Simulation summary

B-Ta2O5, C incorporated on the O sublattice (C_{O}), at the 8f Wyckoff position with 2 Ta nearest neighbors averaging 1.92 Å, under the most favorable growth conditions for the defect, Δμ_C = 0 eV and Δμ_O = -3.78 eV with respect to the pure elements
functional: r2SCAN with HSE06 band edges
remark: an unsure finite-size correction; not checked against measurements
defect formation energy ΔHD,q (q = +6, EF = EV): -13.35 eV
defect formation energy at mid-gap: 0.87 eV

MgAl2O4 spinel (space group Fd-3m), Cr on Al's site, in the growth that favours it most, with chemical potentials relative to the elements of 0 eV for Cr and -2.11 eV for Al
functional: r2SCAN with HSE06 band edges
remark: not checked against measurements
defect formation energy ΔHD,q (q = +2, EF = EV): -2.35 eV
defect formation energy ΔHD,q (q = +1, EF = EV): -1.82 eV
defect formation energy ΔHD,q (q = 0, EF = EV): 0.05 eV
defect formation energy ΔHD,q (q = -1, EF = EV): 6.47 eV
defect formation energy ΔHD,q (q = -2, EF = EV): 14.57 eV
defect formation energy at mid-gap: 0.05 eV

ZnO, Al incorporated on the Zn sublattice (Al_{Zn}), growth conditions chosen to minimise the dopant's formation energy, chemical potentials of -3.57 eV (Al) and 0 eV (Zn) referenced to the elements
functional: r2SCAN with HSE06 band edges + a hydrogenic model with r2SCAN's band mass
remark: not checked against measurements
defect formation energy ΔHD,q (q = 0, EF = EV): 0.21 eV

ZnInGaO4 (space group R3m), Se incorporated on the O sublattice (Se_{O}), Wyckoff 3a site with 1 Ga + 3 Zn neighbours, mean distance 1.98 Å, under the most favourable growth conditions, Δμ_Se = 0 eV and Δμ_O = -1.58 eV relative to the elemental phases
functional: r2SCAN with HSE06 band edges
remark: a lower state may be missing; an unsure finite-size correction; not checked against measurements
defect formation energy ΔHD,q (q = +5, EF = EV): -2.47 eV
defect formation energy ΔHD,q (q = +4, EF = EV): -1.96 eV
defect formation energy ΔHD,q (q = +3, EF = EV): -0.79 eV

cubic BN, Si interstitial (Si_{i}), dopant-favourable growth limit, μ_Si − μ_Si(elemental) = 0 eV
functional: r2SCAN with HSE06 band edges
remark: a lower state may be missing; the guest may have taken a host atom's site; not checked against measurements
defect formation energy ΔHD,q (q = 0, EF = EV): 13.50 eV

rutile TiO2, W interstitial (W_{i}), dopant-favourable growth limit, μ_W − μ_W(elemental) = 0 eV
functional: r2SCAN with HSE06 band edges
remark: a lower state may be missing; not checked against measurements
defect formation energy ΔHD,q (q = +5, EF = EV): -11.79 eV
defect formation energy ΔHD,q (q = +3, EF = EV): -6.11 eV
defect formation energy ΔHD,q (q = +1, EF = EV): -0.66 eV
defect formation energy ΔHD,q (q = 0, EF = EV): 2.27 eV

t-ZrO2, Cd incorporated on the Zr sublattice (Cd_{Zr}), growth conditions chosen to minimise the dopant's formation energy, chemical potentials of -1.42 eV (Cd) and -8.96 eV (Zr) referenced to the elements
functional: r2SCAN with HSE06 band edges
remark: not checked against measurements
defect formation energy ΔHD,q (q = 0, EF = EV): 3.25 eV
defect formation energy ΔHD,q (q = -1, EF = EV): 4.98 eV
defect formation energy ΔHD,q (q = -2, EF = EV): 6.01 eV
defect formation energy at mid-gap: 0.30 eV

In4AsP3 (space group P-43m), N incorporated on the P sublattice (N_{P}), ordered alloy, under the most favorable growth conditions for the defect, Δμ_N = -1.03 eV and Δμ_P = -0.7 eV relative to the elemental phases
functional: r2SCAN+rVV10 with HSE06 band edges
remark: the defect may not keep this charge in a larger cell; not checked against measurements
defect formation energy ΔHD,q (q = -1, EF = EV): 3.64 eV

GaAl7N8 (space group Cm), In incorporated on the Al sublattice (In_{Al}), ordered alloy, 2a site coordinated by 4 N at an average distance of 1.90 Å, under the growth conditions most favorable for this defect, Δμ_In = 0 eV and Δμ_Al = -2.23 eV relative to the elemental phases
functional: r2SCAN with HSE06 band edges
remark: not checked against measurements
defect formation energy ΔHD,q (q = 0, EF = EV): 1.41 eV
defect formation energy ΔHD,q (q = -1, EF = EV): 7.10 eV
defect formation energy ΔHD,q (q = -2, EF = EV): 12.36 eV
defect formation energy at mid-gap: 1.41 eV

zinc-blende GeSi (space group F-43m), Li on Ge's site, in the growth that favours it most, with chemical potentials relative to the elements of -0.6 eV for Li and 0 eV for Ge
functional: r2SCAN with HSE06 band edges
remark: not checked against measurements
defect formation energy ΔHD,q (q = 0, EF = EV): 4.00 eV
defect formation energy ΔHD,q (q = -2, EF = EV): 4.96 eV
defect formation energy ΔHD,q (q = -3, EF = EV): 6.11 eV

bixbyite In2O3, La incorporated on the In sublattice (La_{In}), Wyckoff 24d, CN = 6 (O), d_avg = 2.19 Å, optimal growth conditions for incorporation, μ_La = μ_La(element) + (-4.73 eV), μ_In = μ_In(element) + (-0.02 eV)
functional: r2SCAN with HSE06 band edges + a polaron self-interaction correction
remark: not checked against measurements
defect formation energy ΔHD,q (q = +1, EF = EV): 0.64 eV

rhombohedral GeTe, Cr interstitial (Cr_{i}), dopant-favourable growth limit, μ_Cr − μ_Cr(elemental) = -1.27 eV
functional: r2SCAN+rVV10 with HSE06 band edges
remark: a lower state may be missing; not checked against measurements
defect formation energy ΔHD,q (q = +2, EF = EV): 1.95 eV
defect formation energy ΔHD,q (q = +1, EF = EV): 2.05 eV
defect formation energy ΔHD,q (q = 0, EF = EV): 2.75 eV
defect formation energy at mid-gap: 2.41 eV

2H-MoS2, I incorporated on the S sublattice (I_{S}), growth conditions chosen to minimise the dopant's formation energy, chemical potentials of -1.06 eV (I) and -1.49 eV (S) referenced to the elements
functional: r2SCAN+rVV10 with HSE06 band edges
remark: not converged with the cell's size; the defect may not keep this charge in a larger cell; not checked against measurements
defect formation energy ΔHD,q (q = -3, EF = EV): 7.42 eV

Aurivillius-phase SrBi2Ta2O9 (space group Cmc2_1), Ca incorporated on the Sr sublattice (Ca_{Sr}), growth conditions chosen to minimise the dopant's formation energy, chemical potentials of -5.61 eV (Ca) and -5.53 eV (Sr) referenced to the elements
functional: r2SCAN with HSE06 band edges
remark: not checked against measurements
defect formation energy ΔHD,q (q = 0, EF = EV): 0.20 eV
defect formation energy at mid-gap: 0.20 eV

α-Ga2O3 (space group R-3c), Ta interstitial (Ta_{i}), using elemental reference phases for the atomic chemical potentials
functional: HSE06
remark: a lower state may be missing; a hybrid suits this metal reservoir poorly; not checked against measurements
defect formation energy ΔHD,q (q = +3, EF = EV): -6.85 eV

HfSiO4 (space group I4_1/amd), Mo incorporated on the Si sublattice (Mo_{Si}), growth conditions chosen to minimise the dopant's formation energy, chemical potentials of -2.09 eV (Mo) and -5.05 eV (Si) referenced to the elements
functional: r2SCAN with HSE06 band edges
remark: not checked against measurements
defect formation energy ΔHD,q (q = +2, EF = EV): -3.96 eV
defect formation energy ΔHD,q (q = +1, EF = EV): -0.97 eV
defect formation energy ΔHD,q (q = 0, EF = EV): 2.81 eV
defect formation energy ΔHD,q (q = -1, EF = EV): 8.04 eV
defect formation energy ΔHD,q (q = -2, EF = EV): 14.53 eV
defect formation energy ΔHD,q (q = -3, EF = EV): 20.62 eV